Calculated properties

regular Si-Si bond with added H near the interface of SiO<sub>2</sub> on Si<sub>0.75</sub>Ge<sub>0.25</sub>(001) strained to Si, 1.5 Å into the Si0.75Ge0.25 from interface 1 by DFT-r2SCAN (remark: one site in one model; the passivant doesn't stay bonded at the defect; the defect moves or rebonds away from this site; not checked against measurements) -> detachment energy of hydrogen as a free atom, with the charge state staying at 0 2.13 eV, binding energy of H in the p-type limit (E<sub>F</sub> at the Si<sub>0.75</sub>Ge<sub>0.25</sub> VBM, free-atom reference, positive if bound) 2.13 eV, H binding energy relative to the gas-phase atom (positive when bound, E<sub>F</sub> midway between the VBM and CBM of Si<sub>0.75</sub>Ge<sub>0.25</sub>) 2.13 eV, binding energy relative to an isolated H atom with the Fermi level at the conduction band minimum of Si<sub>0.75</sub>Ge<sub>0.25</sub> (positive = bound) 2.20 eV
nitrogen substituting for germanium with added hydrogen close to the interface between GeO<sub>2</sub> and Ge(001), 4.0 Å into the Ge from interface 1 by HISS (remark: one site in one model; not checked against measurements) -> detachment energy of hydrogen as a free atom, with the charge state staying at 0 3.20 eV, detachment energy of hydrogen as a free atom, with the charge state staying at -1 2.57 eV, binding energy E<sub>b</sub> with respect to a free H atom (E<sub>F</sub> at the Ge VBM, E<sub>b</sub> > 0 if bound) 3.20 eV, H binding energy with respect to the isolated atom, Fermi energy at the centre of the Ge band gap (positive if binding is favourable) 2.99 eV, binding energy E<sub>b</sub> with respect to a free H atom (E<sub>F</sub> at the Ge CBM, E<sub>b</sub> > 0 if bound) 2.84 eV
near-interfacial V_O defect with one H atom added, a-SiO<sub>2</sub> on a-InGaZnO<sub>4</sub>, 3.1 Å into the amorphous InGaZnO4 from interface 2 by DFT-r2SCAN (remark: one site in one model; a lower structure may be missing; the passivant doesn't stay bonded at the defect; an unsure charge correction; its depth differs with its charge; not checked against measurements) -> H binding energy with E<sub>F</sub> at the valence band edge of a-InGaZnO<sub>4</sub> (free-atom reference, positive = bound) 4.39 eV, E<sub>bind</sub> of H (isolated-atom reference, positive = stable against loss of the atom), E<sub>F</sub> at mid-gap of amorphous InGaZnO<sub>4</sub> 3.64 eV
Si on As's site with added H near the interface of Al2O3 on As-terminated In0.5Ga0.5As(001), 3.8 Å into the In0.5Ga0.5As from interface 1, the upper As-terminated (001) face of In0.5Ga0.5As against Al2O3 by DFT-HSE06 (remark: one site in one model; the passivant doesn't stay bonded at the defect; its depth differs with its charge; not checked against measurements) -> detachment energy of hydrogen as a free atom, with the charge state staying at -1 1.03 eV
W_Ga with added H near the a-HfO<sub>2</sub>/a-InGaZnO<sub>4</sub> interface, 6.1 Å into the amorphous InGaZnO4 from interface 1 by HISS (remark: one site in one model; includes a wider rearrangement of the stack; an unsure charge correction; not checked against measurements) -> detachment energy of hydrogen as a free atom, with the charge state staying at +3 2.37 eV, H binding energy with E<sub>F</sub> at the valence band edge of a-InGaZnO<sub>4</sub> (free-atom reference, positive = bound) 6.13 eV, E<sub>bind</sub> of H (isolated-atom reference, positive = stable against loss of the atom), E<sub>F</sub> at mid-gap of amorphous InGaZnO<sub>4</sub> 4.36 eV, E<sub>bind</sub> of H (isolated-atom reference, positive = stable against loss of the atom), E<sub>F</sub> at the amorphous InGaZnO<sub>4</sub> CBM 2.58 eV
Mg on Ga's site with added H near the interface of pseudomorphic Al0.25Ga0.75N on GaN(0001), 4.0 Å into the Al0.25Ga0.75N from interface 1, the Ga face, (0001), of GaN against Al0.25Ga0.75N by DFT-HSE06 (remark: one site in one model; not checked against measurements) -> detachment energy of hydrogen as a free atom, with the charge state staying at 0 3.82 eV, binding energy of H in the p-type limit (E<sub>F</sub> at the GaN VBM, free-atom reference, positive if bound) 3.82 eV, H binding energy relative to the gas-phase atom (positive when bound, E<sub>F</sub> midway between the VBM and CBM of GaN) 2.34 eV, binding energy relative to an isolated H atom with the Fermi level at the conduction band minimum of GaN (positive = bound) 0.74 eV
As vacancy with added H near the Al<sub>2</sub>O<sub>3</sub>/As-terminated GaAs(001) interface, 0.7 Å into the GaAs from interface 1, the upper As-terminated (001) face of GaAs against Al2O3 by DFT-HSE06 (remark: one site in one model; includes a wider rearrangement of the stack; the defect moves or rebonds away from this site; its depth differs with its charge; not checked against measurements) -> detachment energy of hydrogen as a free atom, with the charge state staying at -1 2.82 eV, H binding energy relative to the gas-phase atom (positive when bound, E<sub>F</sub> midway between the VBM and CBM of GaAs) 3.03 eV, binding energy relative to an isolated H atom with the Fermi level at the conduction band minimum of GaAs (positive = bound) 2.82 eV
near-interfacial V_O defect with one H atom added, a-La<sub>2</sub>O<sub>3</sub> on a-SiO<sub>2</sub>, 6.0 Å into the amorphous SiO2 from interface 1 by DFT-r2SCAN (remark: one site in one model; includes a wider rearrangement of the stack; not checked against measurements) -> detachment energy of hydrogen as a free atom, with the charge state staying at +1 4.24 eV, detachment energy of hydrogen as a free atom, with the charge state staying at -1 4.32 eV, E<sub>bind</sub> of H (isolated-atom reference, positive = stable against loss of the atom), E<sub>F</sub> at the amorphous La<sub>2</sub>O<sub>3</sub> CBM 2.72 eV
near-interfacial V_O (H added) in HfO<sub>2</sub>/Si(001), 2.7 Å into the amorphous HfO2 from interface 1, the upper (001) face of Si against HfO2 by DFT-HSE06 (remark: one site in one model; a nearby site is lower; a lower state of another sort isn't counted; not checked against measurements) -> detachment energy of hydrogen as a free atom, with the charge state staying at +1 3.60 eV
Al on Si's site with added H near the interface of nitrided SiO2 on 4H-SiC(11-20), 2.1 Å into the 4H-SiC from interface 1 by HISS (remark: one site in one model; the passivant doesn't stay bonded at the defect; its depth differs with its charge; not checked against measurements) -> detachment energy of hydrogen as a free atom, with the charge state staying at -1 -0.35 eV
near-interface V_O–H defect in an a-Al<sub>2</sub>O<sub>3</sub>/ML WSe<sub>2</sub> stack, 1.7 Å into the amorphous Al2O3 from interface 1 by HISS (remark: one site in one model; not checked against measurements) -> detachment energy of hydrogen as a free atom, with the charge state staying at +1 3.73 eV, binding energy of H relative to the free atom (positive = bound), Fermi energy at the gap centre of monolayer WSe<sub>2</sub> 2.77 eV, H binding energy vs. the free atom, positive when bound, E<sub>F</sub> at the 1L-WSe<sub>2</sub> CBM 1.86 eV
near-interfacial V_O defect with one H atom added, a-Al<sub>2</sub>O<sub>3</sub> on a-InGaZnO<sub>4</sub>, 2.0 Å into the amorphous Al2O3 from interface 1 by HISS (remark: one site in one model; the defect moves or rebonds away from this site; a lower structure may be missing; the passivant doesn't stay bonded at the defect; its depth differs with its charge; not checked against measurements) -> detachment energy of hydrogen as a free atom, with the charge state staying at +2 0.77 eV